First-principles data

According to r2SCAN+rVV10, cobalt in an interstitial position (Coᵢ) in In₃AlAs₄ in No. 215 (alloy with an ordered atomic arrangement) has a distance from the Co atom to its nearest neighbour, As (charge +2) of 2.51 Å and a distance from the Co atom to its nearest neighbour, As (charge +1) of 2.43 Å.